First-principles data

WMoS6 in Amm2, +4.5% biaxial strain in the (001) plane, other dimensions held by rVV10 → mean nearest-neighbour distance 2.280 Å, shortest W–X distance (X in the first shell) 2.141 Å, largest W–ligand distance in the first coordination shell 2.478 Å
rhombohedral AlF3, at 4 GPa by DFT-PBE → volumetric change -9.428 %
trigonal ordered Cd0.5Zn0.5Te in P3m1, +1.6% [1-100] uniaxial strain by DFT-PBEsol → atomic volume 31 Å3/atom
trigonal HfReS2Te2 in P3m1, cell parameters taken from MoReS2Te2 by PBE+D3(BJ) → DOS within ~0.2 eV of EF 0.771 states/eV per atom
rhombohedral ordered In0.5Ga0.5N in R3m by DFT-PBEsol (remark: without LO-TO splitting) → highest optical phonon frequency at Γ 647 1/cm
monoclinic Ti4NbN5 in C2/m, +1% isotropic strain within the (010) plane by GFN1-xTB (tight binding) → atomic volume 9 Å3/atom
monoclinic ordered ZnS0.25Se0.5Te0.25 in Pm by AM05 → computed Eg 0.6 eV
tetragonal V2RuFe in P4/mmm, +1.6% isotropic strain within the (100) plane by RPBE → atomic volume 13 Å3/atom